We ran DFT (r2SCAN) on an O atom (bonded to 1 Ga and 2 Zn at 1.80 to 1.92 Å) in non-crystalline InGaZnO$_{4}$ formed by cooling at 3 kelvin per picosecond (pristine, quenched model 2) (remark: such values missed their lab check; a learned potential made the glass) and found that its ¹⁷O quadrupolar coupling constant C_Q is 3.90 MHz and its electric-field-gradient (EFG) asymmetry η is 0.28.
When an Ga3≡N• dangling bond near the Al$_{2}$O$_{3}$/GaN(0001) interface (1.0 Å into the GaN from interface 2, the N face, (000-1), of GaN against Al2O3, total charge +1, reaction: among the atoms of N-H + H on an anion, a step that breaks N-H, O-H, Al-O, Al-O and Al-O and forms N-H, O-Al and O-H) is calculated with HSE06 + transition-state theory with a kT/h prefactor (remark: one path at one site in one model; a more direct path may be much lower; more than one step, with one saddle converged; not checked against measurements), the log10(k$_{rev}$/s⁻¹) with zero-point energy correction at 125 °C is -4.2 and the log10(k$_{rev}$/s⁻¹) with zero-point energy correction at 400 °C is 3.0.
We ran rev-vdW-DF2//r²SCAN+rVV10 on the etch step (*Ge)(*Si)(*SiH)SiH + F2(g) → (*Si)(*SiH)SiHF + *GeF (F2 breaking the Si-Ge back bond; Ge in place of one of the site's Si neighbours) on Si(100)-(2×1), with one H on each dimer atom (1.18 nm² cell) (remark: not checked against measurements) and found that its reaction energy from the separated reactants to the product is -5.93 eV.
When an O atom (bonded to 3 Ga at 1.89 to 1.91 Å) (the higher in coupling of 2 such) in amorphous InGaO_x (In/Ga = 1/5) (pristine, quenched model 1) is calculated with HSE06 on r²SCAN geometries (remark: such values missed their lab check; a learned potential made the glass), the ¹⁷O quadrupolar coupling constant C_Q is 6.21 MHz.
When the reaction NH* + O* → OH* + N* on Si-terminated C54-TiSi2(111) is calculated with optB88-vdW//rev-vdW-DF2 (remark: the same calculation in rev-vdW-DF2 missed its lab check), the activation energy E$_{a}$ (reference: reactants adsorbed separately) is 0.57 eV.
When a substitutional Ta impurity at the Al site (TaAl) in CuAu-ordered GaAlAs$_{2}$ (space group P$\bar{4}$m2) (alloy with ordered site occupancies) is calculated with r²SCAN with HSE06 band edges (remark: spin-orbit coupling matters here, and is left out; less sure for a partly filled d or f shell), the (2+/+) thermodynamic transition level above the valence band edge is 0.35 eV, the (2+/+) thermodynamic transition level below the conduction band edge is 1.50 eV, the (+/0) thermodynamic transition level above the valence band edge is 0.84 eV and the (+/0) thermodynamic transition level below the conduction band edge is 1.01 eV.
We ran rev-vdW-DF2 on splitting of SiF$_{2}$CH$_{3}$* into co-products CH$_{3}$* and SiF$_{2}$* on the (110) face of tungsten (remark: this method missed its lab check) and found that its transition-state energy relative to the adsorbed reactant is 0.61 eV.
We ran RPBE ΔSCF on r²SCAN+rVV10 geometries on a surface Ir atom (bonded to 9 Ir, and to Si of the adsorbate; 0.1 Å above the adsorbate-free surface's top heavy atom) beside reacted SiHCl3 (split into Cl2Si (on Ir), H (on Ir) and Cl (on Ir)) on clean Ir(111) surface (θ = 0.98 nm⁻²) (remark: its lab check passed, but had no case like this; other products may be lower) and found that its BE(Ir 4f7/2) relative to the Fermi edge with single-line experimental calibration is 60.49 eV and its Ir 4f7/2 chemical shift referenced to the substrate's own Ir 4f7/2 line is -0.32 eV.